First-principles data

BaBrI (space group No. 216) (pressure: 2 GPa) was studied in r2SCAN meta-GGA (remark: without LO-TO splitting), where its ω<sub>max</sub>(Γ) equals 106 cm^-1.
AuBrClIn (space group No. 38) (at the lattice parameters of AgInClBr) was studied in TPSS (remark: doubtful), where its DOS near E<sub>F</sub> (about ±0.2 eV) equals 0.203 states/eV per atom.
Ge<sub>3</sub>Si<sub>11</sub> (space group No. 44) was studied in r²SCAN+rVV10, where its hole eff. mass (directional harmonic avg.) equals 0.199 mₑ.
Within r²SCAN+rVV10, orthorhombic GeTe ((001) biaxial strain, ε = +2%) is found to have an a of 12.25 angstrom, a lattice parameter b of 4.268 angstrom, a cell length c of 4.252 angstrom, a mass density of 5.981 g/cc, an average nearest-neighbor distance of 2.814 angstrom and a shortest Te–neighbor distance in the first coordination shell of 2.814 angstrom. In the lab, unstrained GeTe (rhombohedral, low-temperature, R3m) shows a density of 6.2 g/cm³ (experimental density).
FeNdO<sub>3</sub> (space group No. 221) (pressure: 20 GPa) was studied in DFT (PBE) (remark: not the ground state; doubtful), where its total magnetic moment per atom equals 0.13 μ_B/atom.
rock salt GaN was studied in PET-OMAD-S+D3(BJ) (machine-learned potential), where its relative energy vs. the wurtzite polymorph equals 382.0 meV/atom.
Within rigid-ion Morse (force field), GeO<sub>4</sub>Sn (space group No. 113) is found to have a C<sub>44</sub> of 140.3 GPa, a polycrystalline Poisson's ratio ν (Hill average) of 0.260, a longitudinal sound speed in the polycrystalline material of 8.039 km/s, a polycrystalline transverse sound velocity of 4.577 km/s and a Debye temperature Θ<sub>D</sub> from the average sound velocity of 688.9 K.
Within HSE06@PBE, smithsonite (ZnCO3) (space group R-3c) (+1.5% biaxial strain in the (10-10) plane) is found to have a calculated bandgap energy of 5.51 eV.